With BEEF-vdW on rev-vdW-DF2 geometries, we obtain for an ordered monolayer of the thiol C11H22S (R-SH → RS* + H*, R = undec-10-enyl, H* on a surface anion) on bare monoclinic HfO2(001) (3.79 molecules per nm², 1 per cell) (remark: this kind of calculation missed its lab check; such changes were mostly too negative; the surface may rebuild to a lower form) a work function shift relative to the uncoated surface, from the vacuum potential step in the absence of band bending of -0.15 eV.
With DFT-r2SCAN, we obtain for hexagonal vanadium disilicide [P6₂22] (C40 structure, in tension along [10-10], other stresses relaxed) a lateral strain ε_lat parallel to [-12-10] at 1% axial extension of -0.1 %, a lateral strain ε_lat parallel to [-12-10] at 2.5% axial extension of -0.3 %, a lateral strain ε_lat parallel to [-12-10] at 5% axial extension of -0.6 %, a lateral strain ε_lat parallel to [-12-10] at 7.5% axial extension of -0.9 %, a lateral strain ε_lat parallel to [-12-10] at 10% axial extension of -1.3 % and a lateral strain ε_lat parallel to [-12-10] at 12.5% axial extension of -1.5 %.
With binary-encounter-Bethe (BEB) theory on G0W0 levels//ωB97X-D3(BJ), we obtain for gaseous dmbd (name: 2,3-dimethyl-1,3-butadiene) (remark: not checked against measurements) a total ionization cross section at an incident electron energy of 70 eV of 16.2 Å², a total ionization cross section at an incident electron energy of 100 eV of 15.6 Å², a total ionization cross section at an incident electron energy of 200 eV of 12.3 Å², a total ionization cross section at an incident electron energy of 500 eV of 7.11 Å² and a total ionization cross section at an incident electron energy of 1000 eV of 4.29 Å².
With DFT-r2SCAN, we obtain for an Al vacancy near the SiO₂/Al₀.₂₅Ga₀.₇₅N interface, polar faces of Al₀.₂₅Ga₀.₇₅N (5.9 Å into the Al0.25Ga0.75N from interface 1, the metal face, (0001), of Al0.25Ga0.75N against SiO2, at a site bonded to 4 N, Fermi level at the VBM of Al0.25Ga0.75N, against fcc Al) (remark: one site in one model; the defect moves or rebonds away from this site; includes a wider rearrangement of the stack; not converged with the cell's size; an unsure charge correction; not checked against measurements) a ΔEf, charge state +4 of 8.60 eV.